Formula & Case & Method & Remark & N 1s ΔBE due to the defect (initial state, single atom, r = 2.8 Å from the defect centre) [eV] & O 1s ΔBE due to the defect (initial state, single atom, r = 2.8 Å from the defect centre) [eV] & Defect-induced chemical shift of the oxygen 1s binding energy (initial state, one atom, lower-valued of 2 environments at 3.0 Å from the defect centre) [eV] & Initial-state O 1s core-electron binding energy shift (ΔCEBE) induced by the defect on one atom lying 3.0 Å from its centre, the higher in value of 2 classes at that radius [eV] & N 1s ΔBE due to the defect (initial state, single atom, r = 3.0 Å from the defect centre) [eV] & Ti 2p ΔBE due to the defect (initial state, single atom, r = 3.2 Å from the defect centre) [eV] \\
\hline
amorphous HfO2 between TiN(001) electrodes & interstitial O (1.7 Å into the amorphous HfO2 from the electrode's outer plane; nearest its centre are O at 0.0 Å, Ti at 1.9 Å and Hf at 2.0 Å) in a stack & PBEsol on r²SCAN geometries & atoms' shifts narrowly missed their lab check; one small model of the interface; the stack has a lower, rebuilt form; includes a wider rearrangement of the stack; atoms move off their sites & -0.22 & -0.11 & -0.27 & 0.06 & -0.01 & 0.14 \\